Calculated properties

According to PBEsol, monoclinic In10N2AsP3Sb4 in Pm (remark: doubtful: the cell and its end members may not have kept one structure) has a mixing energy relative to In5NP2Sb2 and In5NAs2Sb2 in the R3m structure of 0.267 meV per atom.
At the TM level, monoclinic In5NAsPSb2 in Pm (remark: doubtful: it includes the strain energy of another functional's geometry) shows a mixing energy relative to In5NP2Sb2 and In5NAs2Sb2 in the R3m structure of 0.375 meV per atom.